The (001) surface of Sr3AlN3 (C2/m) was studied in r²SCAN+rVV10 (remark: may be polar), where its surface energy per unit area equals 1.42 J/m^2. Within r²SCAN, ReAgN2 (No. 187) is found to have a formation energy from the elements of -0.05 eV per atom. Ba3SrIn2Ta2O12 (Pn-3m) was studied in r²SCAN, where its formation energy from the elements equals -2.97 eV per atom. Bi12Se19 (No. 12) was studied in r²SCAN+rVV10, where its shear modulus equals 20 GPa and its elastic modulus (E) equals 51 GPa. Within r²SCAN+rVV10, Be3ZnCd4S8 (No. 5) is found to have a shear modulus of 31 GPa and an elastic modulus (E) of 83 GPa. The (001) facet of ReTa2RhBi12O28 (No. 1) was studied in r²SCAN (remark: may be polar), where its surface energy per unit area equals 0.61 J/m^2. The (112) surface of BaRhPdInSn (P4/nmm) was studied in r²SCAN, where its work function φ equals 3.43 eV. Within r²SCAN+rVV10, the (110) facet of chalcopyrite-ordered In0.5Ga0.5As is found to have an E_vac − E_VBM of 5.15 eV.